First-principles data

DFT-r2SCAN gives hexagonal close-packed Lu (under an applied pressure of 4 GPa) a N(E) within ~0.2 eV of E$_{F}$ of 1.508 states/eV per atom, an intraband plasma frequency ω$_{p}$ (isotropic average) of 4.521 eV, an ab-plane unscreened plasma frequency of 3.780 eV, a bare c-axis plasma frequency ω$_{p}$,c of 5.722 eV, a ρ$_{0λ}$ averaged over transport directions of 9.395 10⁻¹⁶ Ω m² and a basal-plane ρλ of 13.89 10⁻¹⁶ Ω m².
SCAN gives Ag$_{3}$Au (space group Fm-3m) a N(E) within ~0.2 eV of E$_{F}$ of 0.262 states/eV per atom and a ⟨v$_{F}$⟩ of 12.99 10⁵ m/s.
DFT-r2SCAN gives CsCl-type YZn a N(E) within ~0.2 eV of E$_{F}$ of 0.903 states/eV per atom, a ⟨v$_{F}$⟩ of 3.871 10⁵ m/s, an intraband plasma frequency ω$_{p}$ (isotropic average) of 4.541 eV and a ρ$_{0λ}$ averaged over transport directions of 11.11 10⁻¹⁶ Ω m².
WC predicts that KTiS$_{2}$ (space group P-3m1) has a N(E) within ~0.2 eV of E$_{F}$ of 0.664 states/eV per atom, a ⟨v$_{F}$⟩ of 2.828 10⁵ m/s, a VRH shear modulus G of 39.27 GPa, a Hill-averaged Young's modulus of 98.46 GPa, an elastic stiffness coefficient c$_{11}$ of 113.2 GPa and an elastic stiffness coefficient c$_{12}$ of 37.78 GPa.
DFT (LDA) gives cubic TiC (under an applied pressure of 9 GPa) a N(E) within ~0.2 eV of E$_{F}$ of 0.143 states/eV per atom.
In the lab, unstrained Zn (P63/mmc) shows a plasma energy of 10 eV. DFT-r2SCAN gives hcp Zn (under biaxial strain of +4.5% in the (11-20) plane, other dimensions fixed) a N(E) within ~0.2 eV of E$_{F}$ of 0.209 states/eV per atom, a ⟨v$_{F}$⟩ of 13.89 10⁵ m/s, an intraband plasma frequency ω$_{p}$ (isotropic average) of 8.761 eV, a ρ$_{0λ}$ averaged over transport directions of 10.10 10⁻¹⁶ Ω m², an elastic strain energy of 33.04 meV atom⁻¹ and a half-trace of the in-plane stress tensor (compression negative) of 7.032 GPa.
DFT-PBE gives fluorite-type LaH2 (space group Fm-3m) (+0.5% biaxial strain in the (001) plane) a N(E) within ~0.2 eV of E$_{F}$ of 0.328 states/eV per atom, a ⟨v$_{F}$⟩ of 4.951 10⁵ m/s, an elastic strain energy of 0.173 meV atom⁻¹ and a half-trace of the in-plane stress tensor (compression negative) of 0.446 GPa.
DFT-PBE predicts that δ′-NbN (space group P6$_{3}$/mmc) ((0001) in-plane biaxial strain of -1.2%) has a N(E) within ~0.2 eV of E$_{F}$ of 0.183 states/eV per atom and a ⟨v$_{F}$⟩ of 4.792 10⁵ m/s.
DFT-PBEsol predicts that rhombohedral Sb ((0001) in-plane biaxial strain of -2%) (remark: doubtful: the k-mesh, or the interpolation on it, may be too coarse) has a N(E) within ~0.2 eV of E$_{F}$ of 0.147 states/eV per atom.
DFT-PBEsol predicts that NaNS$_{3}$ (space group R-3c) has a N(E) within ~0.2 eV of E$_{F}$ of 0.101 states/eV per atom, a VRH shear modulus G of 8.93 GPa, a Hill-averaged Young's modulus of 23.41 GPa, an elastic stiffness coefficient c$_{11}$ of 59.65 GPa, an elastic stiffness coefficient c$_{12}$ of 28.82 GPa and an elastic stiffness coefficient c$_{13}$ of 17.15 GPa.
DFT-PBE gives TiW2 (space group P-3m1) a N(E) within ~0.2 eV of E$_{F}$ of 1.066 states/eV per atom and a ⟨v$_{F}$⟩ of 3.649 10⁵ m/s.
DFT-PBE gives delta-WC (under an applied pressure of 7.5 GPa) a N(E) within ~0.2 eV of E$_{F}$ of 0.142 states/eV per atom, an intraband plasma frequency ω$_{p}$ (isotropic average) of 3.343 eV, an ab-plane unscreened plasma frequency of 3.381 eV, a bare c-axis plasma frequency ω$_{p}$,c of 3.265 eV, a ρ$_{0λ}$ averaged over transport directions of 24.70 10⁻¹⁶ Ω m² and a basal-plane ρλ of 23.41 10⁻¹⁶ Ω m².
vdW-DF2 predicts that Mo3Ag (space group Pm-3m) has a N(E) within ~0.2 eV of E$_{F}$ of 0.705 states/eV per atom and a ⟨v$_{F}$⟩ of 5.785 10⁵ m/s.
SCAN predicts that epsilon-HfH2 (space group I4/mmm) has a N(E) within ~0.2 eV of E$_{F}$ of 0.165 states/eV per atom and a ⟨v$_{F}$⟩ of 5.282 10⁵ m/s.
GFN1-xTB (tight binding) gives MoSi3C4 (space group P3m1) a N(E) within ~0.2 eV of E$_{F}$ of 0.330 states/eV per atom, a VRH shear modulus G of 99.39 GPa, a Hill-averaged Young's modulus of 248.4 GPa, an elastic stiffness coefficient c$_{11}$ of 329.8 GPa, an elastic stiffness coefficient c$_{12}$ of 113.1 GPa and an elastic stiffness coefficient c$_{13}$ of 71.59 GPa.
DFT-PBEsol predicts that L12 MgAg$_{3}$ (under biaxial strain of -2.4% in the (001) plane, other dimensions fixed) has a N(E) within ~0.2 eV of E$_{F}$ of 0.272 states/eV per atom, a ⟨v$_{F}$⟩ of 12.20 10⁵ m/s, an intraband plasma frequency ω$_{p}$ (isotropic average) of 8.774 eV, an ab-plane unscreened plasma frequency of 8.702 eV, a bare c-axis plasma frequency ω$_{p}$,c of 8.918 eV and a ρ$_{0λ}$ averaged over transport directions of 8.312 10⁻¹⁶ Ω m².
rVV10 gives TaNbC (space group P3m1) a N(E) within ~0.2 eV of E$_{F}$ of 0.281 states/eV per atom and a ⟨v$_{F}$⟩ of 3.524 10⁵ m/s.
DFT-PBEsol predicts that Nb2HfC (space group P63/mmc) has a N(E) within ~0.2 eV of E$_{F}$ of 1.002 states/eV per atom.
DFT-PBE predicts that ZrTi3N4 (space group P4/mmm) has a N(E) within ~0.2 eV of E$_{F}$ of 0.411 states/eV per atom.
SCC-DFTB (tight binding) predicts that Ag ((001) in-plane biaxial strain of -0.75%) has a N(E) within ~0.2 eV of E$_{F}$ of 0.338 states/eV per atom and a ⟨v$_{F}$⟩ of 11.64 10⁵ m/s.
DFT-PBEsol gives NiGa (space group Pm-3m) (with the lattice vectors of RuGa) a N(E) within ~0.2 eV of E$_{F}$ of 0.525 states/eV per atom, a ⟨v$_{F}$⟩ of 6.286 10⁵ m/s, a VRH shear modulus G of 28.07 GPa, a Hill-averaged Young's modulus of 76.24 GPa, an elastic stiffness coefficient c$_{11}$ of 107.9 GPa and an elastic stiffness coefficient c$_{12}$ of 80.49 GPa.
When unstrained Au (Fm-3m) is measured, the plasma energy is 8.6 eV (Drude fit to optical data), the plasma energy is 9 eV and the plasma energy is 9.01 eV (unscreened Drude value). PW91 predicts that Au ((001) in-plane biaxial strain of +2%) has a N(E) within ~0.2 eV of E$_{F}$ of 0.291 states/eV per atom, a ⟨v$_{F}$⟩ of 13.37 10⁵ m/s, an intraband plasma frequency ω$_{p}$ (isotropic average) of 8.703 eV, an ab-plane unscreened plasma frequency of 8.712 eV, a bare c-axis plasma frequency ω$_{p}$,c of 8.685 eV and a ρ$_{0λ}$ averaged over transport directions of 8.750 10⁻¹⁶ Ω m².
DFT-PBEsol gives LiAgGe (space group P6$_{3}$mc) (with the lattice vectors of LiGaGe) a N(E) within ~0.2 eV of E$_{F}$ of 0.369 states/eV per atom, an intraband plasma frequency ω$_{p}$ (isotropic average) of 6.849 eV, an ab-plane unscreened plasma frequency of 6.737 eV, a bare c-axis plasma frequency ω$_{p}$,c of 7.067 eV, a ρ$_{0λ}$ averaged over transport directions of 9.559 10⁻¹⁶ Ω m² and a basal-plane ρλ of 9.975 10⁻¹⁶ Ω m².
DFT-PBEsol gives B2 MgPd a N(E) within ~0.2 eV of E$_{F}$ of 0.427 states/eV per atom, an intraband plasma frequency ω$_{p}$ (isotropic average) of 7.574 eV and a ρ$_{0λ}$ averaged over transport directions of 8.031 10⁻¹⁶ Ω m².
DFT-PBEsol gives AlB2-type VB$_{2}$ ([0001]–[11-20] shear strain: +4.5%) a N(E) within ~0.2 eV of E$_{F}$ of 0.391 states/eV per atom, a ⟨v$_{F}$⟩ of 5.020 10⁵ m/s, an intraband plasma frequency ω$_{p}$ (isotropic average) of 6.149 eV, a ρ$_{0λ}$ averaged over transport directions of 7.125 10⁻¹⁶ Ω m², an elastic strain energy of 11.69 meV atom⁻¹ and a shear component of the stress tensor of 10.92 GPa.
DFT-PBE gives VC2 (space group P6/mmm) (on the lattice of VB2) a N(E) within ~0.2 eV of E$_{F}$ of 0.708 states/eV per atom, a ⟨v$_{F}$⟩ of 5.215 10⁵ m/s and a max. atomic spin moment m$_{s}$ of 0.000 Bohr magnetons.
DFT-r2SCAN predicts that B1 YSe ((001) in-plane biaxial strain of +2%) has a N(E) within ~0.2 eV of E$_{F}$ of 0.506 states/eV per atom, a ⟨v$_{F}$⟩ of 8.261 10⁵ m/s, an intraband plasma frequency ω$_{p}$ (isotropic average) of 6.273 eV, an ab-plane unscreened plasma frequency of 6.207 eV, a bare c-axis plasma frequency ω$_{p}$,c of 6.404 eV and a ρ$_{0λ}$ averaged over transport directions of 10.96 10⁻¹⁶ Ω m².
DFT-PBE predicts that rock-salt ScS (space group Fm-3m) (at 2.5 GPa) has a N(E) within ~0.2 eV of E$_{F}$ of 0.494 states/eV per atom and a ⟨v$_{F}$⟩ of 7.627 10⁵ m/s.
PBE+D3(BJ) gives AgIn$_{3}$ (space group P-3m1) a N(E) within ~0.2 eV of E$_{F}$ of 0.448 states/eV per atom and a ⟨v$_{F}$⟩ of 10.24 10⁵ m/s.
DFT-PBEsol gives LaAl$_{2}$Ga$_{2}$ (space group P-3m1) a N(E) within ~0.2 eV of E$_{F}$ of 0.488 states/eV per atom, an intraband plasma frequency ω$_{p}$ (isotropic average) of 4.491 eV, an ab-plane unscreened plasma frequency of 4.369 eV, a bare c-axis plasma frequency ω$_{p}$,c of 4.724 eV, a ρ$_{0λ}$ averaged over transport directions of 14.87 10⁻¹⁶ Ω m² and a basal-plane ρλ of 15.30 10⁻¹⁶ Ω m².
DFT-r2SCAN gives LaZn (space group Pm-3m) a N(E) within ~0.2 eV of E$_{F}$ of 1.005 states/eV per atom and a ⟨v$_{F}$⟩ of 4.067 10⁵ m/s.
revPBE predicts that ZrTaCN (space group P3m1) has a N(E) within ~0.2 eV of E$_{F}$ of 0.220 states/eV per atom and a ⟨v$_{F}$⟩ of 4.895 10⁵ m/s.